Simulation summary

LAK gives TiSiGe [Fdd2] (uniaxial strain ε = +3% along [100]) a density of states within about 0.2 eV of the Fermi level of 0.319 states/eV per atom.
AM05 predicts that TiMnCoGa [F-43m] (-1.6% biaxial strain in the (001) plane) has a density of states within about 0.2 eV of the Fermi level of 1.049 states/eV per atom, a mean Fermi velocity of 1.324 10⁵ m/s, a spin polarisation near the Fermi level of -87.67 % and a largest spin moment on one atom of 0.838 μB.